formula  symmetry  system  theory  remark  result
SnZrSe$_4$  No. 12  uniaxial [001] strain of +2%  PBE+D3(BJ)  -  density of states within about 0.2 eV of the Fermi level 0.260 states/eV per atom; energy relative to the unstrained cell 2.303 meV/atom; uniaxial stress, positive in tension 1.430 GPa
Fe$_2$CsSiAs  No. 107  (001) in-plane biaxial strain of +1.5%, no out-of-plane cell relaxation  PBEsol  -  density of states within about 0.2 eV of the Fermi level 0.965 states/eV per atom; spin polarisation near the Fermi level -72.08 %; largest spin moment on one atom 1.320 μB; energy relative to the unstrained cell 2.696 meV/atom; mean in-plane stress, positive in tension 1.333 GPa
Cu$_3$Ni$_2$  No. 12  (001) in-plane biaxial strain of -1.2%  PBE  doubtful  density of states within about 0.2 eV of the Fermi level 0.738 states/eV per atom
niobium(IV) telluride (NbTe$_2$)  -  sheet  PBE+SOC  -  density of states within about 0.2 eV of the Fermi level 0.764 states/eV per atom